Calculated properties

Task: estimate the HSE06 result for In6N3PAs2 (space group P31m) (at 8 GPa).
Answer: calculated band gap 0.00 eV

Q: What does r2SCAN give for Fe₂Pt₃Mn (space group C2/m, monoclinic) (remark: not the ground state)?
A: The average DOS within approximately ±0.2 eV of the Fermi level is 0.603 states/eV per atom, the spin polarisation of the electronic states near the Fermi level is -50.59 % and the maximum atom-resolved spin moment is 4.034 μB.

Task: estimate the r2SCAN result for CsRbLi₄BiSb (space group Pmm2, orthorhombic) (remark: doubtful).
Answer: harmonic mean of the directional hole effective masses 0.327 m_0

Task: estimate the PET-OMAD-S (machine-learned potential) result for NaLiTeO₄ (space group I-4, tetragonal).
Answer: mean atomic volume 16.7 Å³ per atom

Task: estimate the LDA result for BiSbOS₂ (space group P4/nmm, tetragonal).
Answer: mean atomic volume 20.1 Å³ per atom

Q: What does HLE16 give for KSr₂Nb₃O₁₀ (space group P4/mmm, tetragonal)?
A: The one-third of the trace of the high-frequency dielectric tensor is 4.259, the directionally averaged long-wavelength refractive index is 2.064 and the optical birefringence (extraordinary minus ordinary) is -0.292.

Task: estimate the PET-OMAD-S (machine-learned potential) result for HfPdAgAl (space group F-43m, cubic).
Answer: minimum optical phonon frequency ω_min at the Γ point (imaginary modes negative) 96.35 cm-1

Q: What does PBEsol give for SrMgGaAl2 (space group Imm2)?
A: The bulk modulus B_0 is 52 GPa.